adsorbate-free Co(0001), surface Co atom (bonded to 9 Co, and to N and Si of the adsorbate; 0.2 Å above the adsorbate-free surface's top heavy atom; one of 2 alike) beside reacted SiH(NMe2)3 (split into C6H18N3Si (on Co) and H (on Co)), adsorbate coverage of 1.19 per nm² by r²SCAN on r²SCAN+rVV10 geometries (remark: other products may be lower) -> ground-state Bader charge of Co 0.11 e, Bader charge of Co with the core hole (hole charge included) 0.01 e, Co local magnetic moment (spin part, ground state) 1.77 μ_B, spin moment on the cobalt atom in the core-hole final state 0.50 μ_B
clean CoSi2(111) surface with Si–Co–Si trilayer termination, surface Co atom (bonded to 7 Si, and to S of the adsorbate; 0.6 Å below the adsorbate-free surface's top heavy atom) beside intact adsorbed SO2, adsorbate coverage of 0.91 per nm² by r²SCAN on r²SCAN+rVV10 geometries -> ground-state Bader charge of Co -0.95 e, Bader charge of Co with the core hole (hole charge included) -0.70 e